{"formula": "phosphorus on the indium site near the Al2O3/InP(001) interface (In-terminated InP)", "case": "0.9 Å into the InP from interface 1, the upper cation-terminated (001) face of InP against Al2O3, at a site bonded to 3 O + 2 P", "xc": "r2SCAN", "remark": "one site in one model; one charge is only metastable; the same calculation in HSE06 missed its lab check", "transition level above valence band of InP (0/-1) [eV]": 1.43}
{"formula": "phosphorus on the indium site near the HfO2/InP(001) interface (In-terminated InP)", "case": "3.6 Å into the InP from interface 1, the upper cation-terminated (001) face of InP against HfO2, at a site bonded to 4 P", "xc": "HSE06", "remark": "one site in one model; includes a wider rearrangement of the stack; its depth differs with its charge; this method missed its lab check", "transition level above valence band of InP (+2/0) [eV]": 1.14, "transition level below conduction band of InP (+2/0) [eV]": 0.19, "transition level above valence band of amorphous HfO2 (+2/0) [eV]": 2.91, "transition level below conduction band of amorphous HfO2 (+2/0) [eV]": 2.64}